Calculated properties

a-AlScO3 on top of GaN was studied in dielectric-dependent PBE0 (remark: a learned potential made the glass), where its calculated band gap of the dielectric equals 6.53 eV. Within dielectric-dependent PBE0, a-AlNdO3 on top of GaN (remark: a learned potential made the glass; 4f levels left out) is found to have a calculated band gap of the dielectric of 6.09 eV. amorphous AlBO3 on GaN was studied in dielectric-dependent PBE0 (remark: a learned potential made the glass), where its calculated band gap of the dielectric equals 8.48 eV. a-BaO on top of GaN was studied in dielectric-dependent PBE0 (remark: a learned potential made the glass), where its calculated band gap of the dielectric equals 3.70 eV. a-Hf0.6Ti0.4O2 on top of GaN was studied in dielectric-dependent PBE0 (remark: a learned potential made the glass), where its calculated band gap of the dielectric equals 5.33 eV. a-Al0.6Mg0.4O1.3 on top of GaN was studied in dielectric-dependent PBE0 (remark: a learned potential made the glass), where its calculated band gap of the dielectric equals 6.85 eV. a-Hf0.8Al0.2O1.9 on top of GaN was studied in dielectric-dependent PBE0 (remark: a learned potential made the glass), where its calculated band gap of the dielectric equals 6.39 eV. a-Y0.6Al0.4O1.5 on top of GaN was studied in dielectric-dependent PBE0 (remark: a learned potential made the glass), where its calculated band gap of the dielectric equals 6.21 eV. amorphous Y1O0.91N0.39 on GaN was studied in dielectric-dependent PBE0 (remark: a learned potential made the glass), where its calculated band gap of the dielectric equals 3.44 eV. a-Zr0.8Al0.2O1.9 on top of 4H-SiC was studied in dielectric-dependent PBE0 (remark: a learned potential made the glass), where its calculated band gap of the dielectric equals 5.80 eV. Within dielectric-dependent PBE0, a-HfO2 on top of GaN (remark: a learned potential made the glass) is found to have a calculated band gap of the dielectric of 6.24 eV. a-Al0.9La0.1O1.5 on top of 4H-SiC was studied in dielectric-dependent PBE0 (remark: a learned potential made the glass), where its calculated band gap of the dielectric equals 7.07 eV. Within dielectric-dependent PBE0, a-Al0.9Nd0.1O0.91N0.39 on top of GaN (remark: a learned potential made the glass; 4f levels left out) is found to have a calculated band gap of the dielectric of 5.21 eV. a-Sc0.7Er0.3O1.5 on top of 4H-SiC was studied in dielectric-dependent PBE0 (remark: a learned potential made the glass; 4f levels left out), where its calculated band gap of the dielectric equals 5.86 eV. a-Al0.6Hf0.4O1.7 on top of 4H-SiC was studied in dielectric-dependent PBE0 (remark: a learned potential made the glass), where its calculated band gap of the dielectric equals 6.81 eV. amorphous Zr0.6Si0.4O1.71N0.19 on GaN was studied in dielectric-dependent PBE0 (remark: a learned potential made the glass), where its calculated band gap of the dielectric equals 6.05 eV.